DFT results

PBEsol+DMFT run on Cu2ZnO4 in R3m finished: largest long-lived d-shell local moment in the paramagnetic state = 0.348 μ_B, largest instantaneous d-electron local moment = 0.995 μ_B
PBEsol+DMFT run on MnAl₂ in #63, Zn substituting for Al (ZnAl) (next to 6 Al and 6 Mn), 1-in-24 replacement (remark: not the ground state) finished: largest long-lived d-shell local moment in the paramagnetic state = 2.121 μ_B, largest instantaneous d-electron local moment = 2.679 μ_B
PBEsol+DMFT run on Co4CdSi3 in R3 finished: largest long-lived d-shell local moment in the paramagnetic state = 0.262 μ_B, largest instantaneous d-electron local moment = 1.353 μ_B, ratio of the quasiparticle effective mass to the band mass = 1.462
PBEsol+DMFT run on Ir₂Pt in #139, Ni substituting for Pt (NiPt), 1-in-9 replacement finished: largest long-lived d-shell local moment in the paramagnetic state = 0.315 μ_B, largest instantaneous d-electron local moment = 1.057 μ_B
PBEsol+DMFT run on Sm₂Ru₂O₇ pyrochlore finished: largest long-lived d-shell local moment in the paramagnetic state = 1.517 μ_B, largest instantaneous d-electron local moment = 1.988 μ_B
PBEsol+DMFT run on Fe11Si5 in Pm-3m finished: largest long-lived d-shell local moment in the paramagnetic state = 2.367 μ_B, largest instantaneous d-electron local moment = 2.624 μ_B
PBEsol+DMFT run on IrRh₃(111) slab in #221, slab thickness = 6.6 Å finished: largest long-lived d-shell local moment in the paramagnetic state = 0.188 μ_B, largest instantaneous d-electron local moment = 1.327 μ_B, ratio of the quasiparticle effective mass to the band mass = 1.204
PBEsol+DMFT run on SrMnCr2O8 in P-3, W substituting for Cr, 1 in 6 (remark: not the ground state) finished: largest long-lived d-shell local moment in the paramagnetic state = 4.667 μ_B, largest instantaneous d-electron local moment = 4.705 μ_B
PBEsol+DMFT run on ZrTi₆N₇ in #139, Cl substituting for N (ClN) (site 1 of 4), 7.14% Cl doping finished: largest long-lived d-shell local moment in the paramagnetic state = 0.135 μ_B, largest instantaneous d-electron local moment = 1.552 μ_B
PBEsol+DMFT run on Mn₂Pd₄InSn in #166, neutral In vacancy defect (VIn), 32 atoms per supercell finished: largest long-lived d-shell local moment in the paramagnetic state = 4.030 μ_B, largest instantaneous d-electron local moment = 4.106 μ_B
PBEsol+DMFT run on NiVO₄ in #15 finished: largest long-lived d-shell local moment in the paramagnetic state = 0.934 μ_B, largest instantaneous d-electron local moment = 1.455 μ_B
PBEsol+DMFT run on Ni₂GeO₄ (nickel germanate) in #227 finished: largest long-lived d-shell local moment in the paramagnetic state = 1.874 μ_B, largest instantaneous d-electron local moment = 1.907 μ_B
PBEsol+DMFT run on Cr₃CoTe₈ in #12, free-standing 2D crystal, 2 ML finished: largest long-lived d-shell local moment in the paramagnetic state = 3.134 μ_B, largest instantaneous d-electron local moment = 3.393 μ_B
PBEsol+DMFT run on quaternary Heusler CrFeCoGe(110) slab, slab thickness = 4.0 Å finished: largest long-lived d-shell local moment in the paramagnetic state = 2.632 μ_B, largest instantaneous d-electron local moment = 3.167 μ_B
PBEsol+DMFT run on ScHfIrCo(110) slab in #216, slab thickness = 4.5 Å finished: largest long-lived d-shell local moment in the paramagnetic state = 0.271 μ_B, largest instantaneous d-electron local moment = 1.457 μ_B, ratio of the quasiparticle effective mass to the band mass = 1.244
PBEsol+DMFT run on LaRu in #194 finished: largest long-lived d-shell local moment in the paramagnetic state = 0.080 μ_B, largest instantaneous d-electron local moment = 1.498 μ_B, ratio of the quasiparticle effective mass to the band mass = 1.109
PBEsol+DMFT run on Ti₂Al₅ in #139, neutral Ti vacancy defect (VTi), 35 atoms per supercell finished: largest long-lived d-shell local moment in the paramagnetic state = 0.244 μ_B, largest instantaneous d-electron local moment = 1.675 μ_B
PBEsol+DMFT run on Tl₂MnSnCl₆(112̄0) slab in #148, slab thickness = 7.4 Å (remark: not the ground state) finished: largest long-lived d-shell local moment in the paramagnetic state = 4.846 μ_B, largest instantaneous d-electron local moment = 4.862 μ_B
PBEsol+DMFT run on HfRuCo₂B in #10, Ir substituting for Ru (IrRu), 1-in-6 replacement finished: largest long-lived d-shell local moment in the paramagnetic state = 0.295 μ_B, largest instantaneous d-electron local moment = 1.448 μ_B
PBEsol+DMFT run on NbMnIrAl(110) slab in #216, slab thickness = 8.6 Å finished: largest long-lived d-shell local moment in the paramagnetic state = 3.201 μ_B, largest instantaneous d-electron local moment = 3.423 μ_B
PBEsol+DMFT run on ZrCo4Au in F-43m, neutral Co-on-Au antisite, 24-atom cell finished: largest long-lived d-shell local moment in the paramagnetic state = 1.656 μ_B, largest instantaneous d-electron local moment = 1.888 μ_B
PBEsol+DMFT run on MgNiO₂ in #47, Mn substituting for Ni (MnNi), 1-in-8 replacement finished: largest long-lived d-shell local moment in the paramagnetic state = 4.792 μ_B, largest instantaneous d-electron local moment = 4.811 μ_B
PBEsol+DMFT run on β-molybdenum digermanide(100) slab in #139, slab thickness = 6.6 Å finished: largest long-lived d-shell local moment in the paramagnetic state = 0.345 μ_B, largest instantaneous d-electron local moment = 1.844 μ_B, ratio of the quasiparticle effective mass to the band mass = 1.166
PBEsol+DMFT run on MnFeIr2Co2Ga2 in P-4m2, V substituting for Mn, 1 in 4 finished: largest long-lived d-shell local moment in the paramagnetic state = 3.612 μ_B, largest instantaneous d-electron local moment = 3.770 μ_B
PBEsol+DMFT run on Hf₆TiMnPd₄ in #107 (remark: not the ground state) finished: largest long-lived d-shell local moment in the paramagnetic state = 3.351 μ_B, largest instantaneous d-electron local moment = 3.562 μ_B
PBEsol+DMFT run on Ti2WAl in P4/mmm, neutral Al vacancy, 32-atom cell finished: largest long-lived d-shell local moment in the paramagnetic state = 0.094 μ_B, largest instantaneous d-electron local moment = 1.617 μ_B
PBEsol+DMFT run on HfNiP(010) slab in #62, slab thickness = 7.3 Å finished: largest long-lived d-shell local moment in the paramagnetic state = 0.049 μ_B, largest instantaneous d-electron local moment = 0.996 μ_B, ratio of the quasiparticle effective mass to the band mass = 1.085
PBEsol+DMFT run on TaNi₁₄Zn in #123, neutral Ta-on-Ni antisite defect (TaNi) (site 2 of 5), 32 atoms per supercell finished: largest long-lived d-shell local moment in the paramagnetic state = 0.362 μ_B, largest instantaneous d-electron local moment = 1.050 μ_B
PBEsol+DMFT run on Fe2CoSn in F-43m, neutral Co-on-Sn antisite, 32-atom cell finished: largest long-lived d-shell local moment in the paramagnetic state = 2.527 μ_B, largest instantaneous d-electron local moment = 2.732 μ_B
PBEsol+DMFT run on Ti₄RuAlN₂ in #187, Ir substituting for Ru (IrRu), 1-in-4 replacement finished: largest long-lived d-shell local moment in the paramagnetic state = 0.090 μ_B, largest instantaneous d-electron local moment = 1.548 μ_B
PBEsol+DMFT run on α-Sr₂VO₄, Pt substituting for vanadium (Pt_V), 1-in-5 replacement finished: largest long-lived d-shell local moment in the paramagnetic state = 0.798 μ_B, largest instantaneous d-electron local moment = 1.585 μ_B
PBEsol+DMFT run on CrFe₃Ir₄(100) slab in #139, slab thickness = 5.6 Å finished: largest long-lived d-shell local moment in the paramagnetic state = 2.488 μ_B, largest instantaneous d-electron local moment = 3.100 μ_B